Simulation summary

We ran r2SCAN+rVV10 on Y(OH)₂Cl (space group P2₁/m) and found that its m_e* at 7° from [101] is 0.85 m_0, its electron effective mass along the b axis is 0.97 m_0 and its m_e* at 11° from [101̄] is 2.0 m_0.
We ran r2SCAN+rVV10 on C₇H₁₁CuI₂N₂ (space group C2/m) and found that its c-axis electron effective mass is 1.1 m_0, its electron effective mass along the b axis is 3.4 m_0 and its effective electron mass along a* is 22 m_0.
We ran r2SCAN+U on V₄Si₄O₁₃ (space group P1̄) and found that its a-axis electron effective mass is 26 m_0 and its electron effective mass m_e* (12° off the b-axis) is 40 m_0.
We ran DFT (r2SCAN) on Ca₂MnSe₃ (space group Pnma) and found that its electron effective mass along the b axis is 0.54 m_0, its a-axis electron effective mass is 0.89 m_0 and its c-axis electron effective mass is 1.3 m_0.
When K₄PtP₂S₈ (space group P1̄) is calculated with r2SCAN+rVV10, the m_e* (16° from a*) is 0.87 m_0, the electron effective mass in a direction tilted 20 degrees from the c axis is 3.0 m_0 and the effective electron mass at 13° to the b* axis is 6.8 m_0.
We ran DFT (r2SCAN) on Sr₄Ta₂O₉ (space group P6₃/m) and found that its in-plane electron effective mass m*_ab is 1.1 m_0 and its c-axis electron effective mass is 2.0 m_0.
We ran DFT (r2SCAN) on CsK2MgF5 (space group Immm) and found that its c-axis electron effective mass is 0.53 m_0, its a-axis electron effective mass is 0.65 m_0 and its electron effective mass along the b axis is 0.66 m_0.
When C₆H₁₄AgClN₂O₄ (space group P2₁/m) is calculated with r2SCAN+rVV10, the electron effective mass along a direction 20° from the reciprocal axis c* is 0.86 m_0, the electron effective mass along the b axis is 2.1 m_0 and the effective mass m_n* for electrons 20° away from the a axis is 3.2 m_0.
We ran r2SCAN+U on Pb₂BiFeO₆ (space group C2/m) and found that its m_e* (8° from a*) is 0.58 m_0, its electron effective mass in a direction tilted 8 degrees from the c axis is 0.70 m_0 and its electron effective mass along the b axis is 0.83 m_0.
When Tl₄PaSe₄ (space group C2/m) is calculated with r2SCAN+rVV10, the electron effective mass along the b axis is 0.68 m_0, the m_e* along [101̄] is 1.1 m_0 and the m_e* at 19° from [101] is 2.4 m_0.
We ran DFT (r2SCAN) on Rb₃BaBi(P₂O₇)₂ (space group P2₁) and found that its electron effective mass in a direction tilted 7 degrees from the c axis is 6.0 m_0, its electron effective mass along the b axis is 6.2 m_0 and its m_e* (7° from a*) is 18 m_0.
When In₃OCl₇ (space group P3m1) is calculated with r2SCAN+rVV10, the in-plane electron effective mass m*_ab is 0.36 m_0 and the c-axis electron effective mass is 0.52 m_0.
When Al(NH3)2F3 (space group C2/m) is calculated with r2SCAN+rVV10, the electron effective mass along the b axis is 0.52 m_0, the electron effective mass in a direction tilted 10 degrees from the c axis is 0.53 m_0 and the m_e* (10° from a*) is 0.57 m_0.
When KTl3(SeO3)2 (space group P-3m1) is calculated with DFT (r2SCAN), the in-plane electron effective mass m*_ab is 1.1 m_0 and the c-axis electron effective mass is 1.2 m_0.
When Ca₂AlO₃Br (space group P4/nmm) is calculated with r2SCAN+rVV10, the in-plane electron effective mass m*_ab is 0.61 m_0 and the c-axis electron effective mass is 41 m_0.
We ran r2SCAN+rVV10 on C₈H₁₀Cl₃PTi (space group P1̄) and found that its effective electron mass at 16° to the b* axis is 11 m_0 and its effective mass m_n* for electrons 9° away from the a axis is 23 m_0.